formula & symmetry & system & functional & remark & result \\
\hline
antifluorite Li2Te & Fm-3m & - & MACE-MPA-0 (machine-learned potential) & - & Voigt–Reuss–Hill shear modulus 20.81 GPa; VRH-averaged elastic modulus E 49.04 GPa; single-crystal elastic constant C11 47.13 GPa; single-crystal elastic constant C12 14.54 GPa; single-crystal elastic constant C44 24.51 GPa; polycrystalline Poisson's ratio ν (Hill average) 0.178 \\
RbSbSeTe & R3m & - & hybrid DFT (HSE06) & - & average electron effective mass 0.17 m₀ \\
NaLi3PtO4 & Cm & Cm order with 58% unlike pairs & DFT (r2SCAN) & - & atomic volume 11.3 Å³/atom \\
Se2 Si1 & Ibam, No. 72 & uniaxially strained by +1.5% along [100], zero transverse strain & rev-vdW-DF2 & doubtful: it relaxed to a cell whose proportions differ from the given one's by over 8% & hole effective mass (harmonic mean over directions) 1.274 m₀; strain energy 0.150 meV per atom; σ_uniaxial (tensile > 0) 0.229 GPa \\